{"compound": "orthorhombic nickel monosilicide", "space_group": "Pnma, No. 62", "system": "C_i diffusion", "method": "r2SCAN+rVV10 on rescaled r2SCAN geometries", "remark": "not checked against measurements; one hop wasn't confirmed by a DFT saddle, so a barrier may be higher; reaching this path from the most stable site may cost more", "activation energy for migration along [100] neglecting zero-point energy [eV]": 1.02, "diffusion barrier along [100] with r2SCAN zero-point correction [eV]": 0.99}
{"compound": "orthorhombic titanium disilicide", "space_group": "Fddd, No. 70", "system": "P_i diffusion, ground state P on a Si site with the Si atom pushed out, axes a < b < c", "method": "r2SCAN+rVV10 on rescaled r2SCAN geometries", "remark": "not checked against measurements; the lowest interstitial has a host atom off its site, which may take a high barrier to reach; in the undisturbed crystal it would dissolve less, bind to vacancies more strongly and perhaps move faster; an unconverged hop may be higher", "activation energy for migration along [100] neglecting zero-point energy [eV]": 0.46, "diffusion barrier along [100] with r2SCAN zero-point correction [eV]": 0.45}